Pd2Pt5In in Pbam by DFT (r2SCAN) → volume 15.6 Å³/atom
K3NaCu2F9 in P-3m1 by DFT (r2SCAN) → electrons per atom (filled shells, K 3p) 6.0, band centre from the valence band top (filled shells, K 3p) -11.46 eV, electrons per atom (filled shells, Cu 3d) 8.9, band centre from the valence band top (filled shells, Cu 3d) -3.40 eV, electrons per atom (filled shells, F 2p) 5.7, band centre from the valence band top (filled shells, F 2p) -3.42 eV